Computed values

* HfO2 (hafnium oxide) (Pca21), yttrium atom occupying a hafnium lattice site neighboring a tantalum atom occupying a hafnium lattice site, charge +1, spin 1/2, about C1 symmetry, nucleus: O with 3 Hf at 2.09 to 2.17 Å and 1 Y at 3.04 Å, 2.7 Å from the atom with the most spin: HSE06 hybrid DFT (remark: the electron may be partly the host's own) isotropic ¹⁷O hyperfine coupling a -7.67 MHz, axial ¹⁷O hyperfine coupling b (A∥ = a + 2b) -8.15 MHz, quadrupole coupling eQVzz/h of ¹⁷O 0.94 MHz, field-gradient asymmetry η 0.52, net spin on the atom (in its Voronoi cell) 0.046 electrons, net s spin on the atom (in its PAW sphere) 0.001 electrons